the reaction O2* → 2 O* on Ir(211) precovered with 1.8 CH2CHCH2 per nm², 1.09 nm² cell; harmonic transition-state theory on rev-vdW-DF2 (remark: this method missed its lab check on clean surfaces' barriers; no saddle was found on the path); log10 of the forward rate constant in s⁻¹ at 200 °C 13.0; log10 of the forward rate constant in s⁻¹ at 300 °C 13.1; log10 of the forward rate constant in s⁻¹ at 400 °C 13.1; log10 of the reverse rate coefficient in s⁻¹ per surface site at 300 °C, for unit coverages of the reacting species -8.3
reaction MoH2Cp2* + O* → MoH2(Cp)* + cyclo[CH(O)CHCHCHCH]* on Mo(111); harmonic transition-state theory on r²SCAN+rVV10//rev-vdW-DF2 (remark: the same calculation in rev-vdW-DF2 missed its lab check on barriers; an adsorbate's ring lies on the surface, and has nearly left its metal; the barrier may be far too high, as the path may not begin at the reactant's lowest pose; DFT didn't follow the whole path); log10 of the forward rate constant in s⁻¹ at 200 °C, per site at unit coverages -12.4; log10 of the forward rate constant in s⁻¹ at 300 °C, per site at unit coverages -7.9; log10 of the forward rate constant in s⁻¹ at 400 °C, per site at unit coverages -4.7
CH<sub>2</sub>C(O)CHCC + O → CHC(O)CHCC + OH reaction with all species adsorbed on Rh(100); harmonic transition-state theory on r²SCAN+rVV10//rev-vdW-DF2 (remark: the same calculation in rev-vdW-DF2 missed its lab check on barriers; the barrier may be too low, as DFT didn't follow the whole path); log10 of the forward rate constant in s⁻¹ at 200 °C, per site at unit coverages -2.8; log10 of the forward rate constant in s⁻¹ at 300 °C, per site at unit coverages -0.2; log10 of the forward rate constant in s⁻¹ at 400 °C, per site at unit coverages 1.6; log10 of the reverse rate coefficient in s⁻¹ per surface site at 300 °C, for unit coverages of the reacting species 3.2
the reaction CH2CCH2* → CH2CCH* + H* on Al-terminated NiAl(100); harmonic transition-state theory on r²SCAN+rVV10//rev-vdW-DF2 (remark: the same calculation in rev-vdW-DF2 missed its lab check on barriers); log10 of the forward rate constant in s⁻¹ at 200 °C 2.7; log10 of the forward rate constant in s⁻¹ at 300 °C 4.5; log10 of the forward rate constant in s⁻¹ at 400 °C 5.8; log10 of the reverse rate coefficient in s⁻¹ per surface site at 300 °C, for unit coverages of the reacting species 1.9; log10 of the reactive uptake coefficient per gas-surface collision at T = 300 °C 0.0
cleavage of CHCNH* into CHCN* and H* on the Al/Cu-terminated (101) surface of θ-phase CuAl<sub>2</sub>; harmonic transition-state theory on rev-vdW-DF2 (remark: this method missed its lab check on barriers); log10 of the forward rate constant in s⁻¹ at 200 °C 3.1; log10 of the forward rate constant in s⁻¹ at 300 °C 5.0; log10 of the forward rate constant in s⁻¹ at 400 °C 6.4; log10 of the reverse rate coefficient in s⁻¹ per surface site at 300 °C, for unit coverages of the reacting species 1.5
the reaction Ru(Me-amd)2(CO)2* + H* → Ru(Me-amd)(CO)2* + HMe-amd* on Ru(0001) precovered with 5.0 H per nm², 1.59 nm² cell, HMe-amd: N,N'-dimethylacetamidine, Me-amd: N,N'-dimethylacetamidinate; harmonic transition-state theory on RPBE//rev-vdW-DF2 (remark: the barrier may be far too high, as the path may not begin at the reactant's lowest pose; the saddle has no imaginary mode on a rigid slab; the search may have missed a lower arrangement of the layer; the barrier may be too low, as DFT didn't follow the whole path; DFT didn't follow the whole path; may be too fast, as any rise to the separated fragments isn't counted); log10 of the forward rate constant in s⁻¹ at 200 °C, per site at unit coverages 4.7; log10 of the forward rate constant in s⁻¹ at 300 °C, per site at unit coverages 6.5; log10 of the forward rate constant in s⁻¹ at 400 °C, per site at unit coverages 7.7
the reaction Al(CH3)* → Al* + CH3* on Al-terminated Ni2Al3(10-11); harmonic transition-state theory on optB88-vdW//rev-vdW-DF2 (remark: the same calculation in rev-vdW-DF2 missed its lab check on barriers; the barrier may be too low, as DFT didn't follow the whole path); log10 of the forward rate constant in s⁻¹ at 200 °C 4.2; log10 of the forward rate constant in s⁻¹ at 300 °C 5.5; log10 of the forward rate constant in s⁻¹ at 400 °C 6.5; log10 of the reverse rate coefficient in s⁻¹ per surface site at 300 °C, for unit coverages of the reacting species 4.0
reaction Al(CH3CH(CH2)CH3)3* → Al(CH3CH(CH2)CH3)2* + CH3CH(CH2)CH3* on Al/Sc-terminated Al3Sc(111) precovered with 10.3 Sc per nm², surface cell area 2.03 nm²; harmonic transition-state theory on rev-vdW-DF2 (remark: this method missed its lab check on clean surfaces' barriers; the surface itself rearranges; no saddle was found on the path; may be too fast, as any rise to the separated fragments isn't counted); log10 of the forward rate constant in s⁻¹ at 200 °C 10.9; log10 of the forward rate constant in s⁻¹ at 300 °C 11.5; log10 of the forward rate constant in s⁻¹ at 400 °C 12.0; log10 of the reactive uptake coefficient per gas-surface collision at T = 300 °C 0.0